## bare Cu(111), reaction CH3S* + H2 → MeSH + H* at a full inhibitor layer of methanethiol (bound by MeSH → CH3S* + ½ H2; 6.1 per nm²), 1.48 nm² cell
rev-vdW-DF2//r2SCAN+rVV10 results
remark: r2SCAN+rVV10 missed its lab check on layers' densities and losses; a higher saddle may lie on the way
activation barrier relative to the adsorbed state: 1.02 eV
energy of the transition state with respect to the separated reactants: 0.97 eV

## amorphous Si3N4 slab terminated by F (4.3 per nm²) and NH (4.3 per nm²), reaction Mo(CO)6 → Mo(CO)5* + CO, 1.16 nm² cell
optB88-vdW//r2SCAN+rVV10 results
remark: r2SCAN+rVV10 missed its lab check on barriers; its edge-sharing tetrahedra may be unusually reactive; one patch of a glass that a learned potential made; the slab has a lower form
activation barrier relative to the adsorbed state: 1.35 eV
energy of the transition state with respect to the separated reactants: 0.62 eV

## silicon (100) surface, 2×1 dimer reconstruction, with one hydrogen atom on each dimer atom, reaction TiI4 → TiI3* + I* (opening one of the surface's Si-Si bonds), 1.18 nm² cell
r2SCAN+rVV10 results
remark: this method missed its lab check on barriers
activation barrier relative to the adsorbed state: 1.44 eV
energy of the transition state with respect to the separated reactants: 0.99 eV

## bare Ru(0001), reaction WF6 → WF5* + F*, 1.01 nm² cell
r2SCAN+rVV10 results
remark: this method missed its lab check on barriers; a higher saddle may lie on the way
activation barrier relative to the adsorbed state: 0.03 eV
energy of the transition state with respect to the separated reactants: -1.26 eV

## SiO2 (amorphous, OH surface density 4.1/nm²), etch step (*O)Si(OH)3 + H2O(g) → *OH + Si(OH)4(g) (H2O breaking the last Si-O back bond, with a neighbouring group of the surface as the proton's relay; once the site has reacted with 2 H2O), at the Si that starts bonded to O at 1.61, O at 1.61, O at 1.63 and O at 1.65 Å, whose 1.63 Å bond breaks, 1.45 nm² cell
RPBE//r2SCAN+rVV10 results
remark: r2SCAN+rVV10 missed its lab check on barriers; one patch of a glass that a learned potential made; one site of one small amorphous model; the surface is metastable, as it has a lower form
E_a (from the adsorbed state): 1.68 eV
energy of the transition state with respect to the infinitely separated reactants: 1.54 eV
backward barrier from the surface-bound products: 1.59 eV
overall E_a (max. rise from any state to a later one, incl. desorption): 1.68 eV

## amorphous InGaZnO4 with 6.9×10¹⁴ OH/cm², reaction O-WF5* + H2O → O-WF4(OH)* + HF (co-reactant's ligand exchange; following O-H* + WF6 → O-WF5* + HF; the grafted W is bonded to one O and one OH of the surface), 1.16 nm² cell
HSE06-D3(BJ)//r2SCAN+rVV10 results
remark: r2SCAN+rVV10 missed its lab check on barriers; one patch of a glass that a learned potential made
E_a from the adsorbed state: 1.10 eV
E_TS − E(separated reactants): 0.28 eV
backward barrier from the adsorbed products: 0.70 eV

## amorphous Ta2O5 with 4.7 OH per nm², reaction C2H5O* → C2H4 + O* + H* at a full inhibitor layer of ethanol (bound by EtOH + OH* → C2H5O* + H2O; 4.7 per nm²), 1.27 nm² cell
optB88-vdW//r2SCAN+rVV10 results
remark: r2SCAN+rVV10 missed its lab check on layers' densities and losses; one patch of a glass that a learned potential made; the slab has a lower form
activation barrier: 1.98 eV
reaction energy with products adsorbed: 1.40 eV
ΔE_rxn to the separated products: 1.79 eV
energy cost of desorbing the volatile by-product: 0.39 eV

## hydrogen-passivated silicon (111) surface outside the reaction site, reaction CH3* + H* → CH4(g) (recombinative desorption) at two neighbouring top atoms (Si-CH3 and Ge-H), 1.15 nm² cell
RPBE//r2SCAN+rVV10 results
remark: r2SCAN+rVV10 missed its lab check on barriers; a state with two lone dangling bonds may have a lower, spin-polarized form
activation energy: 2.65 eV
backward barrier from the adsorbed products: 1.21 eV

## (100)-oriented TiN with a clean surface, etch step HCl(g) → Cl (on 1 Ti) + H (on 1 N) (HCl splitting its H-Cl bond, starting over Ti and N), 1.16 nm² cell
r2SCAN+rVV10 results
remark: not checked against measurements; no saddle was found
activation energy from the initial state: 0.00 eV

## amorphous TiO2 with 4.1 OH per 100 Å² of surface, reaction O-H* + Ru(EtCp)(NC4H4) → O-Ru(EtCp)* + pyrrole (Ru(EtCp)(NC4H4) = (ethylcyclopentadienyl)(pyrrolyl)ruthenium), 1.46 nm² cell
rev-vdW-DF2//r2SCAN+rVV10 results
remark: r2SCAN+rVV10 missed its lab check on barriers; one patch of a glass that a learned potential made
activation barrier relative to the adsorbed state: 0.90 eV
energy of the transition state with respect to the separated reactants: -0.64 eV

## Al0.25Ga0.75N(0001)-(2×2):H with N adatoms, reaction Mg(C5H5)2(g) + H* → MgC5H5* + C5H6(g) (exchange with a surface group; the molecule's C atom bonds to the surface group's H atom, and the rest of the molecule stays on the surface) at a surface N adatom, 1.04 nm² cell
ωB97M-V//r2SCAN+rVV10 results
remark: not checked against measurements; a higher saddle may lie on the way; one random arrangement of the alloy; the saddle covers only a later part of the step
activation energy from the start of the reaction path: 1.59 eV
E_TS − E(separated reactants): 0.59 eV
backward barrier from the adsorbed products: 0.77 eV
effective energy barrier including the desorption step (largest climb from any state to any later state): 1.59 eV

## hydroxylated m-HfO2(-111) with 2.3 terminal and 2.3 bridging OH groups per nm², reaction O-H* + (O)2Hf(C5H5)(NMe2)* → (O)3Hf(C5H5)* + HNMe2 (later ligand exchange; following O-H* + HfCp(NMe2)3 → O-Hf(C5H5)(NMe2)2* + HNMe2 and then O-H* + O-Hf(C5H5)(NMe2)2* → (O)2Hf(C5H5)(NMe2)* + HNMe2; the grafted Hf is bonded to three O of the surface), 1.31 nm² cell
ωB97M-V//r2SCAN+rVV10 results
remark: r2SCAN+rVV10 missed its lab check on barriers
activation energy: 1.52 eV
backward barrier from the adsorbed products: 1.33 eV
effective energy barrier including the desorption step (largest climb from any state to any later state): 1.62 eV

## GaN(10-10) passivated with a single OH on every outermost Ga and a single H on every outermost N, etch step *Ga + *NH + HCl(g) + H2O(g) → *Ga-Cl + *NH-H + H2O(g) (HCl splitting its H-Cl bond over Ga and NH, with H2O as the proton's relay), 0.99 nm² cell
HSE06-D3(BJ)//r2SCAN+rVV10 results
remark: not checked against measurements
E_a (from the adsorbed state): 1.74 eV
energy of the transition state with respect to the infinitely separated reactants: 0.72 eV
backward barrier from the surface-bound products: 0.30 eV
overall E_a (max. rise from any state to a later one, incl. desorption): 1.89 eV

## amorphous MoO3 with an OH density of 4.1 nm⁻², as a model of native Mo oxide, reaction Mo(NMe2)4 → Mo(NMe2)3* + NMe2* (with one of the surface's O pulled off it and onto the Mo; Mo(NMe2)4 = tetrakis(dimethylamido)molybdenum), 1.46 nm² cell
optB88-vdW//r2SCAN+rVV10 results
remark: r2SCAN+rVV10 missed its lab check on barriers; from a constrained structure, not a true saddle; its electronic state is in doubt; one patch of a glass that a learned potential made
activation barrier relative to the adsorbed state: 1.99 eV
energy of the transition state with respect to the separated reactants: -1.63 eV

## clean GaAs(111)B-(2×2) surface, reaction In(CH3)3(g) → In(CH3)2* + CH3* (dissociative adsorption) at two atoms of one trimer (bare As and bare As), 1.66 nm² cell
HSE06-D3(BJ)//r2SCAN+rVV10 results
remark: r2SCAN+rVV10 missed its lab check on barriers
E_a from the adsorbed state: 1.26 eV
E_TS − E(separated reactants): 0.50 eV
overall activation energy, largest rise from any state to a later one: 1.26 eV

## otherwise Cl-covered Ge(001) with a (2×1) reconstruction, reaction AsH3(g) → AsH2* + H* (dissociative adsorption) at the two atoms of one dimer (bare Ge and bare Ge), 2.56 nm² cell
rev-vdW-DF2//r2SCAN+rVV10 results
remark: r2SCAN+rVV10 missed its lab check on barriers
E_a from the adsorbed state: 0.89 eV
E_TS − E(separated reactants): -0.18 eV
activation energy of the reverse reaction: 1.36 eV

## W(110) with 0.9 Br per nm² on its terrace, etch step *W + *Br → WBr(g) (the W is an adatom, and takes Br from the terrace), 1.13 nm² cell
rev-vdW-DF2//r2SCAN+rVV10 results
remark: not checked against measurements; a higher saddle may lie on the way
activation energy: 0.44 eV
backward barrier from the adsorbed product state: 0.11 eV

## clean Si(001)-2×1, with its top layer of As, reaction Al (adatom) + As (top layer) → Al (top layer) + As (adatom) (an adatom's exchange into the top layer), 2.36 nm² cell
RPBE//r2SCAN+rVV10 results
remark: not checked against measurements; a lower path may exist
activation energy: 1.22 eV
activation energy of the reverse reaction: 0.89 eV

## amorphous Al2O3 with 7.2 OH per nm², reaction C4H12NSi* + H2 → C4H13NSi + H* at a full inhibitor layer of bis(dimethylamino)dimethylsilane (bound by SiMe2(NMe2)2 + H* → SiC4H12N* + C2H7N; 1.8 per nm²), 1.11 nm² cell
ωB97M-V//r2SCAN+rVV10 results
remark: r2SCAN+rVV10 missed its lab check on layers' densities and losses; one patch of a glass that a learned potential made; the slab has a lower form
activation barrier relative to the adsorbed state: 2.69 eV
energy of the transition state with respect to the separated reactants: 2.54 eV
reaction energy from the separated reactants to the adsorbed products: 1.43 eV
reaction energy between isolated reactants and isolated products: 2.21 eV
ΔE_rxn (separated reactants → separated products, surface annealed): 2.03 eV
energy cost of desorbing the volatile by-product: 0.78 eV

## hydroxylated monoclinic ZrO2(-111), with 4.5 bridging OH per nm², reaction C4H12NSi* + H2 → C4H13NSi + H* at a full inhibitor layer of bis(dimethylamino)dimethylsilane (bound by SiMe2(NMe2)2 + H* → SiC4H12N* + C2H7N; 2.3 per nm²), 1.33 nm² cell
rev-vdW-DF2//r2SCAN+rVV10 results
remark: r2SCAN+rVV10 missed its lab check on layers' densities and losses; a higher saddle may lie on the way
activation barrier relative to the adsorbed state: 1.81 eV
energy of the transition state with respect to the separated reactants: 1.73 eV

## Mo (110), bare, reaction Mo(C6H6)2 → C12H11Mo* + H* (by C-H scission) at a full inhibitor layer of bis(dimethylamino)dimethylsilane (bound by SiMe2(NMe2)2 → SiC6H17N2* + ½ H2; 2.0 per nm²), 1.54 nm² cell
r2SCAN+rVV10 results
remark: not checked against measurements; an unconfirmed saddle; the inhibitors move aside, over an unknown barrier
activation barrier relative to the adsorbed state: 1.89 eV

## otherwise H-covered 4H-SiC(000-1) with bilayer steps, reaction F* + H* → HF(g) (recombinative desorption) at an atom of a step's edge and a top atom bonded to it (Si-F and C-H), 2.62 nm² cell
r2SCAN+rVV10 results
remark: this method missed its lab check on barriers; the saddle may be that of another motion
activation energy: 4.13 eV
backward barrier from the adsorbed products: 0.01 eV
effective energy barrier including the desorption step (largest climb from any state to any later state): 4.45 eV

## amorphous phase of ZrSiO4, reaction Zr-O + H2O → Zr-OH + H-O of one molecule with one Zr-O bond, at the bond with the lowest transition state found
r2SCAN on r2SCAN+rVV10 geometries results
remark: barely checked against measurements; a learned potential made the glass; probably about 0.2 eV too low, to judge by coupled cluster on molecules; the search is unsure in glasses with a metal; the attacked bond doesn't fully break
reaction barrier measured from the molecule's most stable state beside the bond: 0.40 eV

## amorphous silicon nitride with 20 at.% incorporated H (SiN:H, simulated as Si44N62H26), reaction Si-H + CH3OH → Si-OCH3 + H2 of one molecule with one Si-H bond, at the bond with the lowest transition state found
r2SCAN+rVV10 results
remark: barely checked against measurements; the glass is a bond-switching model; probably about 0.2 eV too low, to judge by coupled cluster on molecules
reaction barrier measured from the molecule's most stable state beside the bond: 1.52 eV